DFT results

Compound; Space group; System; Method; Remark; E_surf [J/m^2]
Sc4RhAu2Ag; R-3m; (10-10) surface, 6.8 Å film; DFT-r2SCAN; -; 1.39
(001)-oriented ordered PbS₀.₅Te₀.₅ surface; C2/m; 21.5 Å film; PET-MAD-S 1.6 (machine-learned potential); -; 0.29
(110)-oriented Al₃Ni₂Ta surface; P4/mmm; 8.1 Å film; PET-OMat-S (machine-learned potential); -; 1.76
(100)-oriented CdPSb surface; C2; 6.6 Å film; HISS; doubtful: it includes the strain energy of another functional's geometry; 0.68
FeSi; Pm-3m; (110) surface, 17.4 Å film; HISS; doubtful: it includes the strain energy of another functional's geometry; 2.33
(112̄0)-oriented KLaSSe surface; R3m; 4.3 Å film; r2SCAN+SOC; doubtful: it includes the strain energy of another functional's geometry; 0.56
(111)-oriented L12 Ni₃Sn surface; -; 4.2 Å film; CHGNet 0.3.0 (machine-learned potential); -; 1.11
(100)-oriented ordered Mg₀.₅Hg₀.₅Te surface; Pmn2₁; 9.2 Å film; PET-MAD-S 1.6 (machine-learned potential); -; 0.29
(100)-oriented Pd₈SbTe₂ surface; C2/m; 21.4 Å film; DFT-PBEsol; -; 0.69
(100)-oriented Al₃Ge₂Sc₂ surface; C2/m; 14.4 Å film; r2SCAN+SOC; doubtful: it includes the strain energy of another functional's geometry; 1.25
(112̄0)-oriented Au₂MgYZn₂ surface; P3̄m1; 8.9 Å film; DFT-PBEsol; -; 1.26
(100)-oriented Fe₄NiPt₄ surface; I4/mmm; 16.1 Å film; DFT-r2SCAN; -; 2.28
(112̄0)-oriented IrNaS₂ surface; P3̄m1; 9.1 Å film; DFT-r2SCAN; -; 1.25
(100)-oriented TiV₅ surface; Cmmm; 8.6 Å film; DFT-PBEsol; -; 2.47
(112̄0)-oriented As₂HfMg surface; R3̄m; 9.5 Å film; DFT (LDA); doubtful: it includes the strain energy of another functional's geometry; 1.35
(100)-oriented AlCoCu₅ surface; I4mm; 5.2 Å film; DFT-r2SCAN; doubtful: the cells may differ in a second way, such as a distortion that only some of them made, so their differences needn't come from the stated change; 1.66